Calculated properties

- CuPd6W (P4/mmm): r2SCAN energy of formation -0.10 eV per atom
- AlIn2Mg6 (P-62m): r2SCAN energy of formation -0.09 eV per atom
- Cs2MoO2S2 (C2/c): r2SCAN+rVV10 energy of formation -1.76 eV per atom
- Ba3MnPu2O9 (P321): r2SCAN+U energy of formation -3.05 eV per atom
- Li6NaO8RbSi2 (C2/m): r2SCAN energy of formation -2.50 eV per atom
- Na8Sn4O11 (P1): r2SCAN energy of formation -1.80 eV per atom
- CaMn4O12Y3 (Pm): r2SCAN+U energy of formation -2.93 eV per atom
- Al4GaPd3Sr2 (P-4m2): r2SCAN energy of formation -0.67 eV per atom
- CaCoLa2Mg (P4/mmm): r2SCAN energy of formation 0.01 eV per atom
- BiNdS4Tl2 (P2/m): r2SCAN+rVV10 energy of formation -1.09 eV per atom
- AsS4Sr6 (Cmcm): r2SCAN+rVV10 energy of formation -2.08 eV per atom
- MnO6PoSr (P312): r2SCAN energy of formation -1.79 eV per atom
- AuCrTe2 (R-3m): r2SCAN+rVV10 energy of formation -0.22 eV per atom
- NbRh3Ta2 (P4/mmm): r2SCAN energy of formation -0.49 eV per atom
- CaRuRh2Ga4 (R-3m): r2SCAN energy of formation -0.60 eV per atom
- Ca2O8Ru3 (C2/m): r2SCAN energy of formation -1.84 eV per atom
- Rh4TiZn3 (P4/mmm): r2SCAN energy of formation -0.68 eV per atom
- Ir3Sc5Y2 (Cmc21): r2SCAN energy of formation -0.76 eV per atom
- Ba2LaS4Y (P2/m): r2SCAN+rVV10 energy of formation -2.39 eV per atom
- Al2O3 (C2/c): r2SCAN energy of formation -3.29 eV per atom [measured: Al2O3 (phase not stated): formation enthalpy -400 kcal/mol (thermodynamic measurements)]
- BiFe2Y6 (Immm): r2SCAN energy of formation -0.18 eV per atom
- MgSc2S3 (P-3m1): r2SCAN energy of formation -1.95 eV per atom
- AlCoFe6 (P4/mmm): r2SCAN energy of formation -0.14 eV per atom
- Na3Y2NpSe6 (C2/m): r2SCAN+rVV10 energy of formation -1.91 eV per atom